When Cd3Sn2S3Te2 (space group R3m) is calculated with PET-OMAD-S (machine-learned potential), the VRH shear modulus G is 22.15 GPa, the modulus of elasticity (Hill average) is 59.08 GPa, the ν (Hill average) is 0.334, the polycrystalline longitudinal elastic wave velocity v_l is 3.719 km/s, the speed of sound (shear waves, polycrystal) is 1.859 km/s and the elastic-constant Debye temperature T_D is 215.3 K. We ran r2SCAN+D3(BJ) on Ti3S4SeTe (space group P3m1) and found that its average DOS within approximately ±0.2 eV of the Fermi level is 0.311 states/eV per atom.